Computed values

We ran r²SCAN on a ruthenium substitutional (RuGe) in Ge (neutral charge state) and found that its Ru off-site displacement Δr is 0.00 Å.
When a ruthenium-for-boron substitution (RuB) in zinc blende BP in F$\bar{4}$3m, #216 (charge state +1) is calculated with r²SCAN, the Ru off-site displacement Δr is 0.00 Å.
We ran r²SCAN on a ruthenium-for-indium substitution (RuIn) in InP (charge state +1) and found that its Ru off-site displacement Δr is 0.01 Å.
When a ruthenium-for-gallium substitution (RuGa) in GaN (charge state +1) is calculated with r²SCAN, the Ru off-site displacement Δr is 0.07 Å.